Simulation summary

VSiO4 in #109; r2SCAN+U; density ρ 4.52 g/cm3; energy relative to competing phases 86 meV/atom
LiBeSbO3 in #2; r2SCAN meta-GGA; average volume per atom 13.4 Å³/atom
CrRu in #221; r2SCAN meta-GGA; maximum local magnetic moment 2.55 μ_B; magnetization 0.00 T; magnitude of the spin polarisation P at the Fermi energy 0.0 %; energetic preference for ferromagnetism over the lowest-lying alternative ordering -20 meV per magnetic atom
Sr2IrVO6 in Fm-3m; r2SCAN meta-GGA; magnetic moment per atom 0.00 μB per atom
Nb2P5 in P21/m; r2SCAN meta-GGA; E_f -0.64 eV/atom
GdCo2Ni2B4 in Pmmn; r2SCAN meta-GGA; maximum local magnetic moment 7.01 μ_B; magnetization 0.00 T; magnitude of the spin polarisation P at the Fermi energy 0.0 %; energetic preference for ferromagnetism over the lowest-lying alternative ordering -9.4 meV per magnetic atom
Eu3GeS4Br2 in #146; r2SCAN+U, with Eu²⁺ and U = 5 eV; r2SCAN+U energy of the lowest unoccupied 4f state 10.6 eV; top of the occupied 4f states (r2SCAN+U) 0.3 eV
ZrWCo4Ga2 in I41/amd; r2SCAN meta-GGA; density ρ 10.25 g/cm3; energy relative to competing phases -14 meV/atom; cohesive energy 5.06 eV/atom; N(EF) 0.17 per eV per atom